Simulation summary

MnO8Zr3 in R-3m by hybrid DFT (HSE06) -> calculated band gap Eg 2.2 eV
InSb in P6_3/mmc by SevenNet-l3i5 (machine-learned potential) -> elastic stiffness coefficient c11 49.58 GPa, elastic stiffness coefficient c12 43.12 GPa, elastic stiffness coefficient c13 42.01 GPa, elastic stiffness coefficient c33 62.62 GPa, elastic stiffness coefficient c44 -0.56 GPa